Within HSE06-D3(BJ)//r2SCAN+rVV10, the etch step (*Ge)2(*GeI)GeI + H2O(g) → (*Ge)2(*GeI)Ge(OH) + HI(g) (H2O replacing I) on I-Ge(100) surface (2×1, 1 I on each dimer atom) (1.28 nm² cell) (remark: its k-points omit Γ, so the gap may be too wide) is found to have a calculated gap of the thin slab with its surface states (before the step) of 1.51 eV, a highest occupied level of the slab (before the step, relative to vacuum) of -5.80 eV, a lowest unoccupied level of the slab (before the step, relative to vacuum) of -4.29 eV, a calculated gap of the thin slab with its surface states (at the transition state) of 1.41 eV, a calculated gap of the thin slab with its surface states (after the step, with any gaseous product gone) of 1.51 eV and a highest occupied level of the slab (after the step, with any gaseous product gone, relative to vacuum) of -5.78 eV.
Within r²SCAN, the N<sub>i</sub>–N<sub>i</sub> pair in 4H-silicon carbide (4H polytype, charge -2, on the C site with 4 Si at 1.88 to 1.90 Å) is found to have a Bader charge of Si (mean over 2 atoms 2.7 Å from the defect's centre) of 2.76 e, a Bader charge of Si (one atom 2.8 Å from the defect's centre) of 2.84 e, a Bader charge of C (mean over 3 atoms 3.0 Å from the defect's centre) of -2.72 e and a Bader charge of C (mean over 2 atoms 3.6 Å from the defect's centre) of -2.73 e.
Within binary-encounter-Bethe (BEB) theory on Hartree-Fock orbitals with an ωB97M-V threshold, gaseous Si(CF3)Cl (name: chloro(trifluoromethyl)silicon) (remark: this method missed its lab check) is found to have a peak total electron-impact ionization cross section of 9.81 Å².
Within B3LYP-D4/C-PCM, the first intermediate of Ta-O bond rupture in TaO(OH)<sub>2</sub>-OTaO(OH)<sub>2</sub> (cluster representation of Ta<sub>2</sub>O<sub>5</sub>) by HF<sub>2</sub>⁻ and NH<sub>4</sub>⁺ in water (3 further explicit waters, etchant at 1 mol/L, its parts already together, a path on which the metal first binds the new group; at this point: with the bond whole and a new group other than water on the metal) is found to have an angle between the new bond and the bond to the leaving group of 85 degrees.
Zn-substituted GaP (F-43m, 1.56% Zn occupancy on the Ga site, 3.9×10²⁰ cm⁻³) (periodic array of neutral dopants, at the undoped r2SCAN lattice, no spin-orbit coupling) was studied in r²SCAN (remark: not checked against measurements), where its Fermi level below the valence band edge equals 0.134 eV and its Fermi level below the conduction band edge equals 1.959 eV.
Within r2SCAN on HSE06 geometries, the Al<sub>Zr</sub>–Ta<sub>Zr</sub> pair in monoclinic zirconia (charge -1, spin 1/2, about C1 symmetry, nucleus: Al with 6 O at 1.86 to 2.12 Å, part of the defect, 3.77 Å from the atom with the most spin) (remark: the isotropic part lacks core polarization) is found to have an isotropic ²⁷Al hyperfine coupling a of 2.20 MHz and an axial ²⁷Al hyperfine coupling b (A∥ = a + 2b) of 0.38 MHz.
An In atom (bonded to 6 O; 3.61 Å from the defect) at an O vacancy (charge +2; the missing O was bonded to 4 In; nearest metals In at 2.2 Å, In at 2.6 Å, In at 2.7 Å, In at 3.1 Å and In at 3.6 Å) in amorphous In-Ga-Zn-O (In:Ga:Zn = 3:1:1) was studied in HSE06 on r2SCAN geometries (remark: such values missed their lab check, which had only other elements; a learned potential made the glass), where its quadrupole coupling C_Q of ¹¹⁵In equals 156 MHz.
α-quartz SiO2(0001) with 9.7 F per nm², after adsorbing 4.2 HF per nm² (1.44 nm² cell) was studied in r2SCAN+rVV10 (remark: a rebuilt layer, which a real surface needn't reach; from a provisional projection), where its mean H-O ICOHP (added H bonded to 1 O) equals -9.27 eV and its mean H-O bond order ICOBI (added H bonded to 1 O) equals 0.74.
Within r2SCAN+rVV10 on rev-vdW-DF2 geometries, an ordered monolayer of the thiol C8H18S (R-SH → RS* + H*, R = octyl, H* on a surface anion) on clean alpha-Al<sub>2</sub>O<sub>3</sub> (1-102) (remark: not checked against measurements; a small difference, which magnifies errors) is found to have a reaction energy per added molecule (on going from 2.74 to 4.11 per nm², negative if favourable) of -2.5 eV.
The K<sub>Al</sub> defect in 2H-aluminum nitride (charge -1, spin 1/2, about Cs symmetry, nucleus: N with 4 Al at 1.86 to 1.90 Å, 2.73 Å from the atom with the most spin, mean of 2 alike) was studied in r2SCAN on HSE06 geometries, where its quadrupole coupling eQVzz/h of ¹⁴N equals -0.23 MHz and its net spin on the atom (in its Voronoi cell) equals 0.048 electrons.
Within DD-RSH-CAM, the Pd<sub>i</sub> defect in MgZnSe<sub>2</sub> [P-4m2] (an ordered alloy) (remark: a lower state may be missing; this method missed its lab check on levels) is found to have a zero phonon line (electron capture at charge +1) of 2.35 eV, a relaxation energy (electron capture at charge +1) of 0.88 eV, an emission peak if radiative (electron capture at charge +1) of 1.47 eV and an emission width at 300 K (electron capture at charge +1) of 0.51 eV.
polar orthorhombic Hf<sub>0.5</sub>Zr<sub>0.5</sub>O<sub>2</sub> (space group Pca2_1) with 3.12% of the cations replaced by Y and 1.56% of the anions replaced by H (stress-free, one quasi-random Zr16Hf15YO63H cell, uniform polarization reversal through the tetragonal structure) was studied in PBEsol (remark: the same calculation in r2SCAN+rVV10 missed its lab check; real films switch at far lower fields), where its intrinsic coercive field from the path's steepest slope (forward) equals 12.2 MV/cm and its intrinsic coercive field from the path's steepest slope (backward) equals 12.3 MV/cm.